DFT results

Compound, Symmetry, Functional, Result, lab value
barium zirconium selenide, #148, HSE06 hybrid DFT, calculated least direct gap 2.65 eV, -
tin triphosphide, #166, DFT (PBE), density 4.06 g/cm³; energy above competing phases -13 meV/atom; cohesive energy 3.44 eV/atom; states at Fermi level 0.23 per eV per atom, density 4.1 g/cm³ (273 K)